Calculated properties

Crystal & Case & Theory & Remark & ¹⁷O NMR quadrupolar coupling parameter C_Q [MHz] \\
\hline
low-density a-InGaZnO$_4$ (ρ = 4.75 g/cm³) & O atom (bonded to 3 Ga and 1 Zn at 1.93 to 2.10 Å), defect-free, quenched sample 2 & r²SCAN with semicore states & such values missed their lab check; a learned potential made the glass; the sign means little, as η is near 1 & -1.60 \\